DFT results

Q: What does r2SCAN give for Fe8Zn in I4/mmm?
A: The photon-energy span of the hyperbolic band is 0.00 eV, the C*ab is 6, the lightness L* is 79, the colour coordinate a* is -3, the b* color value (+ yellow, − blue) is 5 and the plasma energy (minimum over polarisation directions) is 5.72 eV.

Task: estimate the r2SCAN+rVV10 result for the (21-31) facet of Bi3OTe3 in P6_3/m.
Answer: surface energy per unit area 0.40 J/m2

Task: estimate the r2SCAN result for the (102) surface of BaPdGa6 in P4/mmm.
Answer: E_vac − EF 3.92 eV

Q: What does Boltzmann equation in r2SCAN give for stannite Cu2FeSnTe4 (remark: without scattering by electrons or spins)?
A: The highest-to-lowest directional ratio of lattice thermal conductivity κl at room temperature obtained by solving the BTE with r2SCAN force constants is 1.09, the 300 K lattice thermal conductivity (LTC) in the lowest-κ direction from r2SCAN Boltzmann transport calculations is 9.28 W/(m·K) and the average lattice thermal conductivity at room temperature from the Boltzmann transport equation with r2SCAN is 9.83 W/(m·K).

Task: estimate the r2SCAN result for the (100) facet of Y4Mg3Ir2 in P2/m.
Answer: surface energy per unit area 0.83 J/m2

Q: What does r2SCAN give for W6Mo in R-3?
A: The magnetic moment per atom is 0.00 Bohr magnetons per atom.

Task: estimate the r2SCAN result for the (10-10) facet of ordered Sr0.5Ca0.5P in P-62m.
Answer: surface energy per unit area 1.01 J/m2

Task: estimate the r2SCAN result for Tl2IrF6 in P-3m1.
Answer: mass density 8.07 g/cc, formation energy with respect to competing phases -55 meV per atom and energy of cohesion 3.74 eV per atom